First-principles data

r2SCAN run on beta-Si₃N₄, Hf_Si-P_Si, charge -3, C1 symmetry, atom: the defect's P, with 2 N as neighbours (remark: further local modes may be missing) finished: ∠(N–P–N) = 102 °
PBEsol on HSE06 geometries run on monoclinic ZrO₂ in #14, v_O-Hᵢ, charge -2, spin 1/2, on the O site with 4 Zr at a mean 2.21 Å, about C1 symmetry, nucleus: O with 4 Zr at 2.13 to 2.29 Å, 2.29 Å from the atom with the most spin finished: isotropic ¹⁷O HFCC = -1.70 MHz, uniaxial hyperfine constant b of the oxygen-17 nucleus (A∥ = a + 2b) = -2.69 MHz, ¹⁷O C_Q = -0.56 MHz, net spin within the atom's Voronoi cell = 0.034 electrons
r2SCAN+rVV10 run on polar orthorhombic HfO₂ (space group 29) with a cation-site Ce fraction of 6.25%, (111) layer strained biaxially by 0%, random alloy modelled by a single Hf₃₀Ce₂O₆₄ SQS, no domain walls, long axis as 1 and polarization direction as 3, fluorite taken as the nonpolar reference finished: frozen-ion piezoelectric stress coefficient e33 = 0.63 C m⁻², piezoelectric tensor component e33, internal-displacement contribution = -2.07 C m⁻², unrelaxed-ion elastic constant C33 = 444 GPa
PBE0-D3(BJ)//ωB97X-D3(BJ) run on the gas-phase dissociative electron attachment e⁻ + WHF5 → WHF4 + F⁻ (remark: not checked against measurements) finished: thermodynamic threshold (T = 0 K) = 1.08 eV
PBEsol on r2SCAN+rVV10 geometries run on free-standing (110) film of 10 cation layers cut from zinc blende (F-43m) AlN, 2×2 slab supercell, top and bottom each binding 3 H₂O per 54 Å² cell, (hkl) in the 4.4 × 4.4 × 4.4 Å setting (remark: not checked against measurements; sensitive to the arrangement of H) finished: magnitude of the vacuum-level step across the film = 0.00 eV
r2SCAN run on am-InGaZnO₄, O atom (bonded to 1 In, 1 Ga and 2 Zn; 3.32 Å from the defect) at interstitial H (charge -1; as a hydroxyl; nearest metals Zn at 2.4 Å, Ga at 2.4 Å, Zn at 2.5 Å, In at 2.7 Å and In at 2.8 Å) (remark: such values missed their lab check; a learned potential made the glass; metals trap two of the electrons, and in HSE06 such forms are almost never as stable as charge +1) finished: ¹⁷O C_Q = 2.29 MHz, quadrupole asymmetry parameter η = 0.31
LAK on r2SCAN geometries run on amorphous In-Ga-Zn-O (In:Ga:Zn = 3:1:2), In atom (neighbours O at 2.07, 2.09, 2.11, 2.18 and 2.21 Å; nearest metal In at 3.17 Å; 2.94 Å from the defect) at interstitial H (charge +1; as a hydroxyl; nearest metals Zn at 2.2 Å, Ga at 2.5 Å, In at 2.6 Å, In at 2.9 Å and In at 2.9 Å) (remark: such values missed their lab check, which had only other elements; a learned potential made the glass) finished: ¹¹⁵In C_Q = 268 MHz, quadrupole asymmetry parameter η = 0.42
ωB97M(2)//PBE0-D3(BJ) run on the gas-phase reaction YF2 → YF + F (remark: not checked against measurements) finished: bond dissociation enthalpy (BDE) at 298 K = 607.1 kJ/mol